Simulation summary

H-terminated Si(110) (except at the reaction site), reaction GeH3SiH3(g) → GeH2SiH3* + H* (dissociative adsorption) at two bonded surface atoms (bare Si and bare Si), periodic cell with a 1.25 nm² cross section / transition-state theory on HSE06-D3(BJ)//r2SCAN+rVV10 with a CCSD(T) cluster correction (remark: r2SCAN+rVV10 missed its lab check on barriers) / decadic logarithm of the rate of passage over the barrier (s⁻¹ per empty site) starting from gas at 1 Torr and 400 °C 1.4 / decadic logarithm of the rate of passage over the barrier (s⁻¹ per empty site) starting from gas at 1 Torr and 600 °C 1.4 / decadic logarithm of the rate of passage over the barrier (s⁻¹ per empty site) starting from gas at 1 Torr and 800 °C 1.5 / decadic logarithm of the rate of passage over the barrier (s⁻¹ per empty site) starting from gas at 1 Torr and 1000 °C 1.5 / log10 of the rate constant (s⁻¹) for reaction from the adsorbed state at 400 °C 9.3 / log10 of the rate constant (s⁻¹) for reaction from the adsorbed state at 600 °C 10.0